Relaxed structures from a DFT study of Zn on Ga's site next to a vacancy of As in GaAs (F-43m)

They can include metastable forms, forms that only their symmetry keeps from distorting, and reference structures, such as a clean host or a free molecule. Many lattices were held, and may come from another functional. Learned potentials proposed many of the starting structures, and made any amorphous part.

A supercell with the defect (107 As, 107 Ga and 1 Zn atoms), relaxed in r2SCAN:
215
Lattice="0 0 -17.0037 17.0042 0 0 0 -17.0043 0" pbc="T T T"
Ga 11.367 -16.956 -16.99
Ga 2.832 -14.155 -16.991
Ga 0.031 -11.309 -16.972
Ga 5.672 -11.334 -17
Ga 2.847 -8.493 -17
Ga 0.012 -5.676 -16.992
Ga 11.335 -5.676 -17.002
Ga 14.199 -2.869 -16.98
Zn 0.223 -0.212 -16.781
As 12.934 -15.536 -15.756
As 7.085 -15.586 -15.588
As 1.426 -15.55 -15.578
As 9.937 -12.762 -15.598
As 15.611 -12.778 -15.639
As 4.258 -12.743 -15.584
As 1.436 -9.89 -15.568
As 7.094 -9.922 -15.586
As 12.762 -9.922 -15.593
As 4.262 -7.078 -15.583
As 9.919 -7.09 -15.587
As 15.588 -7.086 -15.583
As 12.745 -4.259 -15.585
As 1.419 -4.247 -15.584
As 7.094 -4.24 -15.587
As 4.243 -1.413 -15.588
As 9.941 -1.397 -15.595
As 15.564 -1.426 -15.583
Ga 11.437 -14.182 -14.268
Ga 2.833 -16.979 -14.171
Ga 8.515 -16.996 -14.174
Ga 14.168 -16.992 -14.203
Ga 0.013 -14.155 -14.172
Ga 5.669 -14.168 -14.17
Ga 14.181 -11.365 -14.208
Ga 2.841 -11.33 -14.163
Ga 8.516 -11.345 -14.174
Ga 0.004 -8.493 -14.157
Ga 5.676 -8.503 -14.168
Ga 11.341 -8.508 -14.173
Ga 2.837 -5.662 -14.167
Ga 8.505 -5.665 -14.172
Ga 14.173 -5.67 -14.167
Ga 5.667 -2.824 -14.173
Ga 11.341 -2.825 -14.17
Ga 16.988 -2.835 -14.17
As 9.971 -15.573 -12.805
As 15.592 -15.587 -12.767
As 7.091 -12.755 -12.755
As 12.769 -12.762 -12.772
As 9.923 -9.922 -12.755
As 15.591 -9.934 -12.768
As 7.088 -7.083 -12.753
As 12.755 -7.089 -12.754
As 4.253 -4.244 -12.751
As 9.921 -4.248 -12.756
As 1.416 -1.413 -12.761
As 7.09 -1.409 -12.756
As 12.754 -1.4 -12.763
As 4.259 -15.585 -12.745
As 1.42 -12.743 -12.746
As 4.258 -9.917 -12.746
As 1.421 -7.078 -12.742
As 15.588 -4.257 -12.745
Ga 8.527 -14.173 -11.359
Ga 11.344 -11.348 -11.35
Ga 0.002 -16.999 -11.345
Ga 5.673 -17.001 -11.331
Ga 11.336 -16.999 -11.346
Ga 2.834 -14.168 -11.335
Ga 14.183 -14.176 -11.346
Ga 0.004 -11.334 -11.332
Ga 5.673 -11.339 -11.331
Ga 2.836 -8.503 -11.328
Ga 8.504 -8.504 -11.339
Ga 14.174 -8.516 -11.346
Ga 0.002 -5.667 -11.321
Ga 5.668 -5.666 -11.336
Ga 11.337 -5.668 -11.341
Ga 2.831 -2.824 -11.337
Ga 8.501 -2.832 -11.34
Ga 14.172 -2.822 -11.348
As 1.416 -15.586 -9.919
As 7.086 -15.578 -9.918
As 12.755 -15.585 -9.924
As 4.249 -12.755 -9.913
As 9.923 -12.755 -9.923
As 15.587 -12.754 -9.92
As 1.418 -9.922 -9.91
As 7.086 -9.919 -9.918
As 12.755 -9.927 -9.925
As 4.251 -7.083 -9.916
As 9.919 -7.084 -9.922
As 15.589 -7.097 -9.918
As 1.417 -4.24 -9.91
As 7.084 -4.248 -9.92
As 12.754 -4.244 -9.929
As 4.248 -1.409 -9.914
As 9.917 -1.411 -9.925
As 15.588 -1.412 -9.922
Ga 2.83 -16.996 -8.489
Ga 14.172 -17 -8.509
Ga -0.001 -14.17 -8.502
Ga 5.645 -14.173 -8.477
Ga 11.343 -14.17 -8.506
Ga 2.83 -11.345 -8.488
Ga 8.499 -11.341 -8.505
Ga 14.173 -11.339 -8.502
Ga 5.665 -8.504 -8.5
Ga 11.335 -8.507 -8.511
Ga 17.002 -8.515 -8.49
Ga 2.832 -5.665 -8.499
Ga 8.498 -5.669 -8.506
Ga 14.165 -5.669 -8.515
Ga -0.001 -2.816 -8.493
Ga 5.664 -2.832 -8.503
Ga 11.33 -2.835 -8.513
Ga 8.497 0 -8.507
As 9.914 -15.582 -7.09
As 15.585 -15.586 -7.084
As 1.405 -12.762 -7.067
As 7.081 -12.755 -7.081
As 12.751 -12.751 -7.083
As 4.249 -9.922 -7.081
As 9.914 -9.92 -7.09
As 15.586 -9.934 -7.07
As 1.417 -7.09 -7.085
As 7.082 -7.084 -7.085
As 12.751 -7.083 -7.096
As 15.591 -4.255 -7.091
As 4.247 -4.248 -7.083
As 9.915 -4.249 -7.089
As 1.409 -1.397 -7.063
As 7.079 -1.411 -7.087
As 12.752 -1.417 -7.092
As 4.199 -15.573 -7.033
Ga 5.657 -16.999 -5.668
Ga 8.498 -14.17 -5.662
Ga 14.197 -14.143 -5.673
Ga 5.654 -11.348 -5.66
Ga 11.333 -11.329 -5.671
Ga 2.831 -8.508 -5.663
Ga 8.493 -8.507 -5.669
Ga 14.169 -8.496 -5.678
Ga 0.002 -5.676 -5.669
Ga 5.663 -5.668 -5.667
Ga 11.326 -5.675 -5.678
Ga 14.152 -2.855 -5.686
Ga 2.834 -2.825 -5.664
Ga 8.492 -2.835 -5.674
Ga 11.314 -0.014 -5.69
Ga 0.014 -16.955 -5.637
Ga 2.736 -14.182 -5.567
Ga 17 -11.359 -5.634
As 12.73 -15.552 -4.274
As 9.921 -12.751 -4.253
As 12.738 -9.892 -4.266
As 9.908 -7.083 -4.254
As 15.587 -7.088 -4.253
As 1.419 -4.259 -4.259
As 12.75 -4.262 -4.254
As 7.075 -4.244 -4.25
As 4.24 -1.4 -4.25
As 9.912 -1.417 -4.252
As 15.623 -1.448 -4.262
As 7.08 -15.585 -4.249
As 4.232 -12.762 -4.235
As 15.578 -12.773 -4.194
As 1.411 -9.922 -4.243
As 7.079 -9.927 -4.249
As 4.25 -7.089 -4.249
As 1.248 -15.536 -4.07
Ga 13.948 -0.22 -3.056
Ga 14.142 -11.31 -2.862
Ga 11.318 -2.856 -2.852
Ga 2.801 -16.992 -2.836
Ga 8.496 -17 -2.833
Ga 5.658 -14.176 -2.822
Ga 11.331 -14.143 -2.807
Ga 2.795 -11.365 -2.823
Ga 8.502 -11.339 -2.832
Ga 5.658 -8.516 -2.831
Ga 11.326 -8.496 -2.835
Ga 16.999 -8.505 -2.824
Ga 2.837 -5.67 -2.831
Ga 8.489 -5.669 -2.839
Ga 14.17 -5.681 -2.835
Ga 0.024 -2.869 -2.806
Ga 5.656 -2.822 -2.832
Ga 16.643 -14.236 -2.469
As 4.237 -15.586 -1.412
As 9.92 -15.586 -1.419
As 1.364 -12.778 -1.393
As 7.084 -12.754 -1.417
As 12.81 -12.773 -1.426
As 4.236 -9.934 -1.413
As 9.934 -9.934 -1.418
As 15.588 -9.926 -1.416
As 1.42 -7.086 -1.416
As 7.086 -7.097 -1.416
As 12.751 -7.088 -1.417
As 4.259 -4.257 -1.416
As 9.913 -4.255 -1.414
As 15.589 -4.272 -1.415
As 1.421 -1.426 -1.44
As 7.082 -1.412 -1.416
As 12.743 -1.448 -1.381
Ga 14.535 -14.237 -0.362
Ga 5.659 -16.999 0.001
Ga 8.503 -14.17 -0.001
Ga 11.371 -11.359 -0.004
Ga 8.514 -8.515 -0.002
Ga 14.18 -8.505 -0.006
Ga 5.683 -5.667 0.002
Ga 2.834 -2.835 -0.016
Ga 8.511 -2.816 -0.001
